Simulation summary

tetragonal GeO2, vanadium dopant on a Ge site, most favourable atomic arrangement for each defect charge | DD-r2SCAN (remark: not checked against measurements) | lowest principal value of the elastic dipole (positive if it expands the crystal) (charge +1, Fermi level at the valence band top) -1.2 eV | middle principal value of the elastic dipole (positive if it expands the crystal) (charge +1, Fermi level at the valence band top) 0.5 eV | highest principal value of the elastic dipole (positive if it expands the crystal) (charge +1, Fermi level at the valence band top) 5.8 eV
tetragonal PbTiO3 in No. 99, point defect Sc_Pb | DD-RSH-CAM | distance from the Sc atom to its nearest neighbour, O (charge +1) 2.07 Å | displacement of the Sc atom from the lattice site (charge +1) 0.48 Å | distance from the Sc atom to its nearest neighbour, O (charge 0) 2.07 Å | displacement of the Sc atom from the lattice site (charge 0) 0.49 Å
a-HfO2 with OH coverage of 6.7 nm⁻², C atom (bonded to 3 H and N; one of 2 alike) of intact adsorbed SiH3(NMe2), θ = 0.84 nm⁻² | HSE06 ΔSCF on r2SCAN+rVV10 geometries (remark: its lab check passed, but had no case like this; one small patch, and a learned potential made the glass) | core-level C 1s binding energy (from the vacuum level of the adsorbate-free surface, calibrated to one measured line) 290.53 eV
aqueous-phase reaction of NH3 with Si(SiH3)2(OH)-SiH3 (Si cluster model) that breaks the Si-Si bond, 3 additional explicit water molecules, 1 M etchant, associative mechanism | ωB97M-V/C-PCM//B3LYP-D4 (remark: this method missed its lab check) | Gibbs energy of the reactant complex relative to the separated reactants (25 °C) 21.4 kJ/mol | Gibbs energy of the first intermediate relative to the separated reactants (adduct, 25 °C) 57.8 kJ/mol | Gibbs energy of the second intermediate relative to the separated reactants (with the bond broken and a new group on the center, 25 °C) 110.9 kJ/mol | Gibbs energy of the third transition state relative to the separated reactants (H transfer, 25 °C) 113.5 kJ/mol | Gibbs energy of the product complex relative to the separated reactants (25 °C) -32.1 kJ/mol